formula, space group, method, result
Sn4Mn, I4/mmm, r2SCAN+rVV10, E_form 0.0 eV atom⁻¹
chalcopyrite AgInSe2, I-42d, r²SCAN, elastic shear modulus 14 GPa; tensile modulus 37 GPa
(10-14)-oriented InKO2 surface, R-3m, r2SCAN+rVV10, VBM depth below vacuum 4.6 eV
Ir2Y2Si, Immm, r²SCAN, elastic shear modulus 40 GPa; tensile modulus 109 GPa
SnPO3F, P2_1/c, HSE06+D3, calculated Eg^dir 4.56 eV; theoretical density 4.05 g cm⁻³; energy relative to competing phases -26 meV per atom
Lu3C2Bi, P63/mmc, r²SCAN, E_form -0.6 eV atom⁻¹
MnC4H2N8·6H2O, P-1, r2SCAN+rVV10, theoretical density 1.75 g cm⁻³; energy relative to competing phases 185 meV per atom; cohesive energy 4.25 eV atom⁻¹
TlFe3(SO4)2(OH)6, R-3m, PBEsol+DMFT at 600 K, proportion of states on the magnetic ions at that gap's poorer edge 65 %